First-principles data

| compound | symmetry | method | remark | ε(0) |
|---|---|---|---|---|
| Mg2O3Sr | Immm, no. 71 | DFT (r2SCAN) | - | 14.1 |
| Ba2BrClO2Zn | I4mm, no. 107 | DFT-PBEsol | - | 13.0 |
| Ba4AsCl5 | Immm | DFT-PBEsol | - | 10.0 |
| ordered K0.5Na0.5PbBr3 | R3, no. 146 | DFT (r2SCAN) | - | 18.5 |
| BrCl3Cu2KTl | P1, no. 1 | DFT-PBEsol | - | 10.1 |
| GeS2 | I-42d | DFT-PBEsol | - | 9.2 |
| Br6CdInRb | P312, no. 149 | DFT (r2SCAN) | - | 6.8 |
| calcium scandate (CaSc2O4) | Fd-3m, no. 227 | r2SCAN+D3(BJ) | - | 15.8 |
| LuMgNO | Pmma, no. 51 | DFT (r2SCAN) | - | 49.3 |
| Mg2CdSe3 | Cc | DFT-PBEsol | - | 8.2 |
| Ga3Li3Pd2PtZr3 | Imm2, no. 44 | DFT (r2SCAN) | doubtful | 25.4 |
| Ba2MgSe2I2 | I4/mmm | DFT (r2SCAN) | - | 14.5 |